Simulation summary

We ran r2SCAN+rVV10 on a surface Ta atom (bonded to 5 N, and to Sn of the adsorbate; 0.6 Å below the adsorbate-free surface's top heavy atom) beside reacted SnCl4 (split into Cl2Sn (on Ta) and 2 × Cl (on Ta)) on clean, distorted cubic TaN(100) surface (adsorbed at an areal density of 0.65/nm²) (remark: the thin slab distorts; the surface is metastable, as it has a lower form; other products may be lower) and found that its smallest bonded Ta–N distance is 2.18 angstrom, its length of the longest tantalum–nitrogen bond is 2.29 angstrom and its surface–adsorbate Ta–Sn bond length is 2.91 angstrom.